DFT (PBEsol) gives diffusion of the interstitial H along the Σ3 (111)[1-10] symmetric tilt grain boundary in CsCl-type RhAl (remark: not checked against measurements) a defect segregation energy with respect to bulk RhAl (negative = bound) of -0.99 eV.